At the HSE06 on r2SCAN geometries level, an In atom (neighbours O at 2.09, 2.10, 2.18, 2.18 and 2.21 Å; nearest metal Zn at 3.26 Å; 4.86 Å from the defect) at an O vacancy (charge +1; the missing O was bonded to 2 In and 1 Ga; nearest metals In at 2.1 Å, In at 2.2 Å, Ga at 3.0 Å, In at 3.2 Å and Ga at 3.5 Å) in amorphous-phase InGaZnO4 (remark: not checked against measurements; a learned potential made the glass; it may ionize in a larger cell; this method's Ga and In couplings were 30 to 70% too small in two measured radicals; the isotropic part lacks core polarization; this form is never the stable one in HSE06) shows an isotropic hyperfine parameter a for In-115 of 235 MHz, a ¹¹⁵In HFCC (smallest-magnitude principal component) of 229 MHz, a principal hyperfine parameter Aii of ¹¹⁵In (second largest in magnitude) of 230 MHz and a largest-magnitude principal value of the ¹¹⁵In hyperfine tensor of 247 MHz.